Computed values

When rhenium ditelluride (ReTe2) (Pa-3, no. 205) is calculated with MACE-MPA-0 (machine-learned potential) (remark: doubtful: it includes the strain energy of another functional's geometry), the relative total energy (R3m phase taken as zero) is -21.21 meV/atom. We ran LDA on cadmium metastannate (CdSnO3) (Pnma, no. 62) (remark: doubtful: it includes the strain energy of another functional's geometry) and found that its relative total energy (R3m phase taken as zero) is -215.2 meV/atom. We ran r²SCAN on orthorhombic BTO (remark: doubtful: it includes the strain energy of another functional's geometry) and found that its relative total energy (R3m phase taken as zero) is 0.10 meV/atom. When CdZnS2 (P3m1) is calculated with GGA-PBEsol, the relative total energy (R3m phase taken as zero) is 0.90 meV/atom. We ran r²SCAN on wurtzite silicon carbide (wurtzite input cell) (remark: doubtful: it includes the strain energy of another functional's geometry) and found that its relative total energy (R3m phase taken as zero) is 3.85 meV/atom. When SiSn (P63mc) is calculated with PET-MAD-S 1.6 (machine-learned potential), the relative total energy (R3m phase taken as zero) is -26.60 meV/atom. When cubic zinc sulphide is calculated with LAK (remark: doubtful: it includes the strain energy of another functional's geometry), the relative total energy (R3m phase taken as zero) is 0.55 meV/atom. When LiAgO (I4/mmm, no. 139) (initial space group I4/mmm) is calculated with GGA-PBE, the relative total energy (R3m phase taken as zero) is -221.7 meV/atom. We ran r²SCAN on macedonite (PTO) (remark: doubtful: it includes the strain energy of another functional's geometry) and found that its relative total energy (R3m phase taken as zero) is -9.76 meV/atom. We ran GGA-PBEsol on ordered PbS0.5Se0.5 (P4/mmm, no. 123) (remark: doubtful: it includes the strain energy of another functional's geometry) and found that its relative total energy (R3m phase taken as zero) is -287.6 meV/atom. We ran LDA on beta-gallium selenide (initial space group P63/mmc) and found that its relative total energy (R3m phase taken as zero) is 0.71 meV/atom. We ran MACE-MPA-0+D3(BJ) (machine-learned potential) on ordered Mg0.5Zn0.5O (R-3m, no. 166) and found that its relative total energy (R3m phase taken as zero) is -32.89 meV/atom.